DFT results

EuMnO₂ (No. 166), (0001) plane strained biaxially by +1% by PBE (remark: not the ground state; doubtful) → density of electronic states g(E) within roughly 0.2 eV on either side of the Fermi level 0.959 states/eV per atom, near-E_F spin polarization 63.34 %
BiGaPSb (Pmm2) by LDA → density of electronic states g(E) within roughly 0.2 eV on either side of the Fermi level 0.372 states/eV per atom, average band velocity magnitude at E_F 5.700 10⁵ m/s